Computed values

Crystal  Symmetry  System  Theory  Remark  Result
SrAlSi  P-6m2  r2SCAN structure  r2SCAN  -  product ρλ of resistivity and mean free path (constant mean free path, along a) 17.1 ×10⁻¹⁶ Ω m²; product ρλ of resistivity and mean free path (constant mean free path, along c) 28.7 ×10⁻¹⁶ Ω m²; product ρλ of resistivity and mean free path (constant mean free path, from the conductivity's mean over directions) 19.8 ×10⁻¹⁶ Ω m²
RbCu<sub>4</sub>S<sub>3</sub>  P4/mmm  r2SCAN structure  HSE06  -  product ρλ of resistivity and mean free path (constant mean free path, along a) 22.0 ×10⁻¹⁶ Ω m²; product ρλ of resistivity and mean free path (constant mean free path, along c) 115 ×10⁻¹⁶ Ω m²; product ρλ of resistivity and mean free path (constant mean free path, from the conductivity's mean over directions) 30.2 ×10⁻¹⁶ Ω m²
CaCu2Ge2  I4/mmm  -  r2SCAN  not checked against measurements  product ρλ of resistivity and mean free path (constant mean free path, along a) 14.7 ×10⁻¹⁶ Ω m²; product ρλ of resistivity and mean free path (constant mean free path, along c) 9.64 ×10⁻¹⁶ Ω m²; product ρλ of resistivity and mean free path (constant mean free path, averaged over directions) 12.5 ×10⁻¹⁶ Ω m²
δ-Pd<sub>2</sub>Al<sub>3</sub>  P-3m1  -  r2SCAN + spin-orbit coupling  not checked against measurements  product ρλ of resistivity and mean free path (constant mean free path, along a) 13.0 ×10⁻¹⁶ Ω m²; product ρλ of resistivity and mean free path (constant mean free path, along c) 20.2 ×10⁻¹⁶ Ω m²; product ρλ of resistivity and mean free path (constant mean free path, averaged over directions) 14.7 ×10⁻¹⁶ Ω m²
B2 TiRh  Pm-3m  r2SCAN structure  PBEsol  the lattice has imaginary phonons at 295 K in one or more functionals  product ρλ of resistivity and mean free path (constant mean free path) 5.33 ×10⁻¹⁶ Ω m²
YIr<sub>3</sub>B<sub>2</sub>  P6/mmm  r2SCAN structure  PBEsol  -  product ρλ of resistivity and mean free path (constant mean free path, along a) 25.5 ×10⁻¹⁶ Ω m²; product ρλ of resistivity and mean free path (constant mean free path, along c) 8.48 ×10⁻¹⁶ Ω m²; product ρλ of resistivity and mean free path (constant mean free path, from the conductivity's mean over directions) 15.3 ×10⁻¹⁶ Ω m²
γ-TiH  P42/mmc  r2SCAN structure  PBEsol  the lattice has imaginary phonons at 295 K in one or more functionals  product ρλ of resistivity and mean free path (constant mean free path, along a) 21.6 ×10⁻¹⁶ Ω m²; product ρλ of resistivity and mean free path (constant mean free path, along c) 7.98 ×10⁻¹⁶ Ω m²; product ρλ of resistivity and mean free path (constant mean free path, from the conductivity's mean over directions) 13.8 ×10⁻¹⁶ Ω m²
La<sub>2</sub>Zn<sub>5</sub>Sn  Cmcm  r2SCAN structure, axes a < c < b  HSE06  -  product ρλ of resistivity and mean free path (constant mean free path, along a) 18.9 ×10⁻¹⁶ Ω m²; product ρλ of resistivity and mean free path (constant mean free path, along b) 51.0 ×10⁻¹⁶ Ω m²; product ρλ of resistivity and mean free path (constant mean free path, along c) 27.6 ×10⁻¹⁶ Ω m²; product ρλ of resistivity and mean free path (constant mean free path, from the conductivity's mean over directions) 27.6 ×10⁻¹⁶ Ω m²